Calculations on the reaction Hf(NMe2)4 → HfC8H24N4(H)* (in which the surface's O-H bond parts, with what it took from the surface in brackets; Hf(NMe2)4 = tetrakis(dimethylamido)hafnium) at a full inhibitor layer of 1,2-ethanedithiol (bound by ethanedithiol + OH* → C2H5S2* + H2O; 3.3 per nm²) on a-HfO2 (6.7 OH/nm²) (surface cell area 1.19 nm², p = 10 Pa) with transition-state theory on HSE06-D3(BJ)//r2SCAN+rVV10 (remark: not checked against measurements; one patch of a glass that a learned potential made; with estimated vibrations) yield a log10(k/s⁻¹) from the adsorbed state at 250 °C of 7.0.